First-principles data

Formula  Symmetry  Functional  Remark  Result
In2Y3Al3N8  No. 8  r2SCAN meta-GGA  -  hole mass (harmonic mean over directions) 1.637 m_e
Zn6SSe5  P3m1  DFT (PBEsol)  without LO-TO splitting  top optical phonon 317 cm-1